Simulation summary

| compound | symmetry | system | functional | remark | result |
|---|---|---|---|---|---|
| Cu2GeMgTe4 | I-42m | Cr-for-Mg substitution (Cr_Mg), in the growth that favours it most | r²SCAN+rVV10 with HSE06 band edges | further charges may be stable | formation energy with Fermi level at valence band top (charge 0) 0.90 eV; formation energy with Fermi level at valence band top (charge -1) 1.61 eV; formation energy with Fermi level at valence band top (charge -2) 3.44 eV |
| GaInN2 | I-42d | antisite N on the Ga sublattice (N_Ga), in equilibrium with the phases into which the crystal would decompose | r²SCAN with HSE06 band edges | - | formation energy with Fermi level at valence band top (charge +2) 4.30 eV |
| Ag2AlGaSe4 | I-4 | N-for-Se substitution (N_Se), in the growth that favours it most | r²SCAN+rVV10 with HSE06 band edges | further charges may be stable | formation energy with Fermi level at valence band top (charge +1) 3.70 eV; formation energy with Fermi level at valence band top (charge -1) 3.38 eV |
| Ca5O6Zn | C2/m | Al-for-Zn substitution (Al_Zn), in the growth that favours it most | r²SCAN with HSE06 band edges | - | formation energy with Fermi level at valence band top (charge +1) -2.13 eV; formation energy with Fermi level at valence band top (charge -1) 7.57 eV |
| Ba3N2Sb2Sr3 | P63/mmc | antisite Sb on the N sublattice (Sb_N), in the growth that favours it most | r²SCAN+rVV10 with HSE06 band edges | further charges may be stable | formation energy with Fermi level at valence band top (charge +2) 3.13 eV; formation energy with Fermi level at valence band top (charge +1) 3.50 eV; formation energy with Fermi level at valence band top (charge 0) 3.71 eV |
| Ag5Ba2LaS6 | C2/m | Zr-for-La substitution (Zr_La), in the growth that favours it most | r²SCAN with HSE06 band edges | further charges may be stable | formation energy with Fermi level at valence band top (charge +1) -0.39 eV; formation energy with Fermi level at valence band top (charge 0) 1.23 eV |
| Al2Ba2O5 | Imma | O vacancy (V_O), site 4c at 0.25 0.25 0.25, in the growth that favours it most | r²SCAN with HSE06 band edges | further charges may be stable; The perfect crystal gains by a distortion that a defect or a carrier set off in another calculation, so it is probably unstable at 0 K, and these numbers are for the undistorted form; From another starting structure this defect rearranged the whole cell, so a lower form exists, its energies are upper limits, and its levels may be wrong | formation energy with Fermi level at valence band top (charge +2) -3.15 eV; formation energy with Fermi level at valence band top (charge +1) -1.25 eV; formation energy with Fermi level at valence band top (charge 0) 1.14 eV |
| Ag2InAlTe4 | I-4 | In vacancy, in the growth that favours it most | r²SCAN+rVV10 with HSE06 band edges | - | formation energy with Fermi level at valence band top (charge +3) 2.48 eV; formation energy with Fermi level at valence band top (charge +2) 2.26 eV; formation energy with Fermi level at valence band top (charge +1) 2.47 eV; formation energy with Fermi level at valence band top (charge 0) 2.00 eV; formation energy with Fermi level at valence band top (charge -2) 3.23 eV; formation energy with Fermi level at valence band top (charge -3) 4.07 eV |
| MgCd3Se4 | P-43m | Cd vacancy, in the growth that favours it most | r²SCAN+rVV10 with HSE06 band edges | - | formation energy with Fermi level at valence band top (charge +4) 2.25 eV; formation energy with Fermi level at valence band top (charge +3) 1.73 eV; formation energy with Fermi level at valence band top (charge +2) 1.57 eV; formation energy with Fermi level at valence band top (charge +1) 2.48 eV; formation energy with Fermi level at valence band top (charge 0) 2.62 eV; formation energy with Fermi level at valence band top (charge -1) 2.94 eV |
| CuPt-ordered GaInP2 | R3m | P vacancy (V_P), site 3a at 0 0 0.62, in the growth that favours it most | r²SCAN with HSE06 band edges | - | formation energy with Fermi level at valence band top (charge +3) 1.44 eV; formation energy with Fermi level at valence band top (charge +1) 0.79 eV; formation energy with Fermi level at valence band top (charge 0) 1.66 eV; formation energy with Fermi level at valence band top (charge -1) 2.69 eV; formation energy with Fermi level at valence band top (charge -2) 4.45 eV; formation energy with Fermi level at valence band top (charge -3) 6.30 eV |
| CdZn4S5 | P3m1 | Al on Zn's site, site 1b at 1/3 2/3 0.7, in the growth that favours it most | r²SCAN with HSE06 band edges | - | formation energy with Fermi level at valence band top (charge +1) -1.47 eV; formation energy with Fermi level at valence band top (charge 0) 1.05 eV |
| chalcopyrite AgAlS2 | - | antisite Al on the S sublattice (Al_S), in the growth that favours it most | r²SCAN with HSE06 band edges | further charges may be stable | formation energy with Fermi level at valence band top (charge +3) 1.90 eV; formation energy with Fermi level at valence band top (charge +2) 2.70 eV; formation energy with Fermi level at valence band top (charge +1) 3.52 eV; formation energy with Fermi level at valence band top (charge 0) 5.32 eV; formation energy with Fermi level at valence band top (charge -1) 7.61 eV; formation energy with Fermi level at valence band top (charge -2) 11.12 eV |